Computed values

formula, symmetry, case, method, remark, result
In2Ga2P3As, R3m, "neutral In-on-As antisite, 32-atom cell", WC, doubtful, total spin moment per cell 0.000 Bohr magnetons
GeSe2, P-3m1, "chromium substitutional on germanium (Cr_Ge), 1 in 9", DFT (LDA), -, total spin moment per cell 0.000 Bohr magnetons; largest local spin magnetic moment μ_spin 0.000 Bohr magnetons
ZnCoO3, R-3, "nickel substitutional on zinc (Ni_Zn), 1 in 8", DFT-PBE, doubtful, total spin moment per cell 6 Bohr magnetons; largest local spin magnetic moment μ_spin 0.706 Bohr magnetons
Mg2ZnO3, P2/m, "Au substituting for Zn, 1 in 8", DFT-PBEsol, -, total spin moment per cell 1 Bohr magnetons; largest local spin magnetic moment μ_spin 0.406 Bohr magnetons
ordered Sn0.2Si0.8C, P3m1, "boron substitutional on carbon (B_C) (site 1 of 5), 20% B", DFT-PBEsol, doubtful, total spin moment per cell 0.199 Bohr magnetons; largest local spin magnetic moment μ_spin 0.082 Bohr magnetons
O3-NaRhO2, R-3m, "Ni substituting for Rh, under +0.75% of biaxial strain in the (0001) plane, 1 in 7", DFT-PBEsol, -, total spin moment per cell 2.992 Bohr magnetons; largest local spin magnetic moment μ_spin 1.517 Bohr magnetons
half-Heusler NiScSb, -, "silver substitutional on nickel (Ag_Ni), 12.5% Ag", DFT-r2SCAN, doubtful, total spin moment per cell 0.257 Bohr magnetons; largest local spin magnetic moment μ_spin 0.017 Bohr magnetons
ordered Ge0.25Si0.75O2, Immm, "iron substitutional on silicon (Fe_Si) (site 2 of 2), 1 in 9", DFT-PBE, -, total spin moment per cell 2 Bohr magnetons; largest local spin magnetic moment μ_spin 1.459 Bohr magnetons
WSTe, P-6m2, "neutral sulfur vacancy (V_S), 24-atom cell", DFT-PBE, doubtful, total spin moment per cell 0.214 Bohr magnetons; largest local spin magnetic moment μ_spin 0.078 Bohr magnetons
GeSi2N4, Cc, "neutral silicon vacancy (V_Si) (site 1 of 2), 28-atom cell", RPBE+D3, -, total spin moment per cell 4 Bohr magnetons; largest local spin magnetic moment μ_spin 0.251 Bohr magnetons
w-BN, P63mc, "neutral B vacancy, 36-atom cell", DFT-PBEsol, "doubtful: the moment doesn't fit the electron count, so bands are partly filled on this k-mesh", total spin moment per cell 1.682 Bohr magnetons; largest local spin magnetic moment μ_spin 0.406 Bohr magnetons
ScSi2TaO8, I-4m2, "neutral tantalum vacancy (V_Ta), 48-atom cell", DFT-PBE, doubtful, total spin moment per cell 4.999 Bohr magnetons
cotunnite-type SnCl2, Pnma, "Sb substituting for Sn, 1 in 8", r²SCAN+rVV10, -, total spin moment per cell 1 Bohr magnetons; largest local spin magnetic moment μ_spin 0.357 Bohr magnetons
SrWO4, C2/c, "neutral W vacancy, 24-atom cell", DFT-r2SCAN, -, total spin moment per cell 6.001 Bohr magnetons
WSeTe, -, "neutral tungsten on the tellurium site (W_Te) in a sheet, 36-atom cell", DFT-PBE, -, total spin moment per cell 1.96 Bohr magnetons; largest local spin magnetic moment μ_spin 0.860 Bohr magnetons
ordered Ga0.5Al1.5O3, R3, "erbium substitutional on aluminum (Er_Al) (site 3 of 3), 1 in 12", DFT-PBEsol, -, total spin moment per cell 3 Bohr magnetons; largest local spin magnetic moment μ_spin 2.875 Bohr magnetons
HfTe5, Cmcm, "neutral Te vacancy (next to 1 Hf and 5 Te), 36-atom cell", r²SCAN+D3(BJ), doubtful, total spin moment per cell 0.333 Bohr magnetons; largest local spin magnetic moment μ_spin 0.067 Bohr magnetons
InGaS2, -, "Pb substituting for Ga in a sheet, 1 in 9", DFT-PBEsol, doubtful, total spin moment per cell 0.500 Bohr magnetons; largest local spin magnetic moment μ_spin 0.049 Bohr magnetons
CaMgCl4, C2/m, "Se substituting for Cl (next to 1 Ca and 2 Mg), 1 in 24", r²SCAN+rVV10, -, total spin moment per cell 1 Bohr magnetons; largest local spin magnetic moment μ_spin 0.523 Bohr magnetons
Li3Cl2Br, C2/m, "tellurium substitutional on bromine (Te_Br), 1 in 5", optB88-vdW, -, total spin moment per cell 1 Bohr magnetons; largest local spin magnetic moment μ_spin 0.623 Bohr magnetons
AlGaO3, R32, "fluorine substitutional on oxygen (F_O) (site 2 of 2), 16.7% F", DFT-PBEsol, doubtful, total spin moment per cell 0.292 Bohr magnetons; largest local spin magnetic moment μ_spin 0.128 Bohr magnetons
BiScSb2Se3Te3, -, "lead substitutional on antimony (Pb_Sb) (next to 2 Se and 4 Te) in a sheet, 1 in 4", vdW-DF-cx, doubtful, total spin moment per cell 0.393 Bohr magnetons; largest local spin magnetic moment μ_spin 0.050 Bohr magnetons
Zn3Si2GeN6, P31m, "aluminum substitutional on silicon (Al_Si), 1 in 6", DFT-PBE, doubtful, total spin moment per cell 0.305 Bohr magnetons; largest local spin magnetic moment μ_spin 0.045 Bohr magnetons
LaIn2N3, P-3m1, "neutral La vacancy, 24-atom cell", r²SCAN+D4, doubtful, total spin moment per cell 3 Bohr magnetons